DFT results

SnNi3S4 (P-43m); r²SCAN; bulk modulus B: 53 GPa
Al8MoTi3 (Cm); PET-OMat-S (machine-learned potential); bulk modulus B: 111 GPa
Ga4B3N7 (R3m); PET-OMat-S (machine-learned potential); bulk modulus B: 216 GPa
Sn2Mg2P3As (C2); HSE; bulk modulus B: 61 GPa
W5Nb4 (P-3m1); HSE; bulk modulus B: 259 GPa
HgIrBa2N (P4/mmm); MACE-MPA-0 (machine-learned potential); bulk modulus B: 41 GPa
AgMg3Nb6 (Amm2), cell parameters taken from Nb6AgHg3; r²SCAN; bulk modulus B: 99 GPa
HgCd3SSe3 (P3m1); Stillinger-Weber (force field); bulk modulus B: 56 GPa
MgTiFe4 (F-43m); GGA-PBEsol (remark: doubtful); bulk modulus B: 165 GPa
La2ZnMgGe2 (Immm), cell parameters taken from MgZnLa2Sn2; HSE; bulk modulus B: 35 GPa
AgK5O2Se (P4/mmm), cell parameters taken from K5AgO2Po; r²SCAN; bulk modulus B: 18 GPa
La2PAs (Imma); PET-OMat-S (machine-learned potential); bulk modulus B: 68 GPa
ScAg2AsSe4 (Imma); PET-MAD-S 1.6 (machine-learned potential); bulk modulus B: 70 GPa
Hf2CS MAX phase (P63/mmc); r²SCAN; bulk modulus B: 187 GPa
Nb2CrCN2 (P-3m1); MACE-MPA-0 (machine-learned potential); bulk modulus B: 245 GPa
FeNb3 (P4/mmm); MACE-MPA-0 (machine-learned potential); bulk modulus B: 200 GPa
GaCu2Mn (Fm-3m), I4/mmm starting geometry; r²SCAN; bulk modulus B: 127 GPa
Ga4Mn3PdY2 (P-4m2); GGA-PBEsol; bulk modulus B: 95 GPa
NiV (Pmma); SevenNet-0 (machine-learned potential); bulk modulus B: 172 GPa
SnAlLiSc (Pmmm); SevenNet-l3i5 (machine-learned potential) (remark: doubtful: it relaxed to a cell whose proportions differ from the given one's by over 8%); bulk modulus B: 58 GPa
NiW7 (Im-3m); EAM (force field); bulk modulus B: 268 GPa
CrZn (P4/nmm), on the lattice of CrAl; r²SCAN; bulk modulus B: 149 GPa
Pt9MnNb2 (P4/mmm); PET-OMat-S (machine-learned potential); bulk modulus B: 224 GPa
Bi2Ni8P (Immm); PET-OMat-S (machine-learned potential); bulk modulus B: 131 GPa